Task: estimate the r²SCAN result for orthorhombic Y2Co2Zn (space group Immm, No. 71).
Answer: average DOS within approximately ±0.4 eV of the Fermi level 0.736 states/eV per atom

Task: estimate the HSE result for orthorhombic SnGe7 (space group Imm2, No. 44).
Answer: average DOS within approximately ±0.4 eV of the Fermi level 0.031 states/eV per atom

Task: estimate the r²SCAN+D3(BJ) result for HgTcF6 (space group C2/m).
Answer: average DOS within approximately ±0.4 eV of the Fermi level 0.833 states/eV per atom

Task: estimate the HSEsol result for tetragonal RuIr3 (space group P4/mmm, No. 123).
Answer: average DOS within approximately ±0.4 eV of the Fermi level 0.719 states/eV per atom

Q: What does vdW-DF2 give for monoclinic Zr4IrPtNi2Ge8 (space group Cm, No. 8)?
A: The average DOS within approximately ±0.4 eV of the Fermi level is 0.416 states/eV per atom.

Q: What does r²SCAN give for a neutral titanium-on-tantalum antisite defect (Ti_Ta) in rhombohedral Ti2TaNbC4 (space group R-3m, No. 166) (cell size N_atoms = 32)?
A: The average DOS within approximately ±0.4 eV of the Fermi level is 0.280 states/eV per atom.

Q: What does WC give for a tin-for-titanium substitution (Sn_Ti) in hexagonal TiS (space group P-6m2, No. 187) (1 in every 18 substituted)?
A: The average DOS within approximately ±0.4 eV of the Fermi level is 0.396 states/eV per atom.

Task: estimate the MS0 result for tetragonal Ti8Mn2Co3Rh3 (space group I4/mmm, No. 139).
Answer: average DOS within approximately ±0.4 eV of the Fermi level 0.524 states/eV per atom, spin polarization near EF 34.79 % and largest local spin magnetic moment μ_spin 1.506 Bohr magnetons

Task: estimate the HSE result for Si substituting for Al in MnCu2Al Heusler alloy (space group Fm-3m) (25% Si) (remark: doubtful: the k-mesh, or the interpolation on it, may be too coarse).
Answer: average DOS within approximately ±0.4 eV of the Fermi level 0.267 states/eV per atom and spin polarization near EF -5.69 %

Task: estimate the GGA-PBEsol result for a neutral yttrium vacancy (V_Y) in trigonal Y3NiGa3Si2 (space group P31m, No. 157) (cell size N_atoms = 27).
Answer: average DOS within approximately ±0.4 eV of the Fermi level 0.403 states/eV per atom

Task: estimate the GGA-PBEsol result for a gallium-for-tin substitution (Ga_Sn) in cubic Nb3Sn (1 in every 8 substituted).
Answer: average DOS within approximately ±0.4 eV of the Fermi level 1.167 states/eV per atom

Task: estimate the r²SCAN+SOC result for hexagonal Ta4AuC3 (space group P6_3/mmc, No. 194).
Answer: average DOS within approximately ±0.4 eV of the Fermi level 0.377 states/eV per atom

Q: What does rVV10 give for PtPdNi2Si2 (space group P4mm)?
A: The average DOS within approximately ±0.4 eV of the Fermi level is 0.204 states/eV per atom.

Q: What does r²SCAN+D3(BJ) give for trigonal Pt5S5Se4Te (space group P3m1, No. 156)?
A: The average DOS within approximately ±0.4 eV of the Fermi level is 0.232 states/eV per atom.

Task: estimate the BEEF-vdW result for a neutral O vacancy (site 1 of 4) in PdCuP2O7 (space group C2) (33-atom cell) (remark: not the ground state).
Answer: average DOS within approximately ±0.4 eV of the Fermi level 0.512 states/eV per atom, spin polarization near EF -8.24 %, cell spin magnetic moment 2.991 Bohr magnetons and largest local spin magnetic moment μ_spin 0.647 Bohr magnetons

Task: estimate the SG4 result for a neutral N interstitial in TaW (space group P-1) (32-atom cell).
Answer: average DOS within approximately ±0.4 eV of the Fermi level 0.595 states/eV per atom

Task: estimate the r²SCAN+rVV10 result for Br substituting for S in 2H-NbS2 (space group P63/mmc) (2.78% Br) (remark: doubtful: the cells may differ in a second way, such as a distortion that only some of them made, so their differences needn't come from the stated change).
Answer: average DOS within approximately ±0.4 eV of the Fermi level 0.600 states/eV per atom

Task: estimate the HSE result for a neutral vanadium vacancy (Vac_V) (site 5 of 5) in orthorhombic V12CuGe3 (space group Pmmm, No. 47) (cell size N_atoms = 32).
Answer: average DOS within approximately ±0.4 eV of the Fermi level 0.773 states/eV per atom

Task: estimate the HSE result for monoclinic FePd8Cu2 (space group C2/m, No. 12).
Answer: average DOS within approximately ±0.4 eV of the Fermi level 0.393 states/eV per atom, spin polarization near EF -48.24 % and largest local spin magnetic moment μ_spin 3.885 Bohr magnetons

Q: What does vdW-DF2 give for cubic Laves phase PuRu2 (remark: doubtful)?
A: The average DOS within approximately ±0.4 eV of the Fermi level is 2.177 states/eV per atom, the spin polarization near EF is 60.53 % and the largest local spin magnetic moment μ_spin is 4.836 Bohr magnetons.

Q: What does r²SCAN-L give for triclinic NbMoS3Se (space group P1, No. 1)?
A: The average DOS within approximately ±0.4 eV of the Fermi level is 0.501 states/eV per atom.

Q: What does optB88-vdW give for ZrSnPt3Se10 (space group P3m1)?
A: The average DOS within approximately ±0.4 eV of the Fermi level is 0.172 states/eV per atom.

Task: estimate the HSE result for a chromium-for-titanium substitution (Cr_Ti) in hexagonal TiB2 (doped with 25% chromium).
Answer: average DOS within approximately ±0.4 eV of the Fermi level 0.135 states/eV per atom, spin polarization near EF 30.17 %, cell spin magnetic moment 2.144 Bohr magnetons and largest local spin magnetic moment μ_spin 2.509 Bohr magnetons

Q: What does r²SCAN+D3(BJ)-ATM+SOC give for a neutral copper vacancy (V_Cu) (site 1 of 7) in orthorhombic Cu14ZnGe (space group Amm2, No. 38) (cell size N_atoms = 48)?
A: The average DOS within approximately ±0.4 eV of the Fermi level is 0.302 states/eV per atom.

Task: estimate the r²SCAN result for Ru4Pt (space group P63/mmc).
Answer: average DOS within approximately ±0.4 eV of the Fermi level 0.914 states/eV per atom

Q: What does HISS give for a silver-for-palladium substitution (Ag_Pd) (site 3 of 3) in monoclinic Pd8SbP2 (space group C2/m, No. 12) (doped with 6.25% silver)?
A: The average DOS within approximately ±0.4 eV of the Fermi level is 0.258 states/eV per atom.

Task: estimate the r²SCAN result for a neutral magnesium vacancy (V_Mg) (site 3 of 4) in tetragonal Mg3Y2 (space group P4/mmm, No. 123) (cell size N_atoms = 40).
Answer: average DOS within approximately ±0.4 eV of the Fermi level 0.823 states/eV per atom

Task: estimate the WC result for a neutral Ti-on-Ge antisite in Ti6Ge2Si (space group P31m) (54-atom cell).
Answer: average DOS within approximately ±0.4 eV of the Fermi level 0.772 states/eV per atom

Q: What does GGA-PBEsol give for a cobalt-for-copper substitution (Co_Cu) in T′-La2CuO4 (space group I4/mmm, No. 139) (1 in every 5 substituted)?
A: The average DOS within approximately ±0.4 eV of the Fermi level is 0.225 states/eV per atom, the spin polarization near EF is -53.61 %, the cell spin magnetic moment is 2.662 Bohr magnetons and the largest local spin magnetic moment μ_spin is 1.844 Bohr magnetons.

Task: estimate the GGA-PBEsol result for tetragonal Sr4Au2N (space group I4/mmm, No. 139).
Answer: average DOS within approximately ±0.4 eV of the Fermi level 0.496 states/eV per atom

Q: What does SOGGA give for Ge substituting for Ga in Ca3Cu7Ga2 (space group C2/m) (1 in 6)?
A: The average DOS within approximately ±0.4 eV of the Fermi level is 0.465 states/eV per atom.

Q: What does r²SCAN give for La2Ni3IrSn4 (space group C222)?
A: The average DOS within approximately ±0.4 eV of the Fermi level is 0.615 states/eV per atom.